## clean NiSi(010) surface (indexed in Pnma with b as the shortest axis), Si atom (bonded to 2 F, and to 2 Si of the surface) of intact adsorbed SiF2, coverage = 0.89/nm2
RPBE ΔSCF on r2SCAN+rVV10 geometries results
remark: its lab check passed, but had no case like this; the thin slab distorts; the surface is metastable, as it has a lower form; at best metastable, as a reacted form is lower
E_B(Si 2p3/2) (E_F = 0, calibrated to one experimental line): 100.96 eV
binding energy offset of the silicon 2p3/2 photoemission peak from the substrate's own peak: 1.29 eV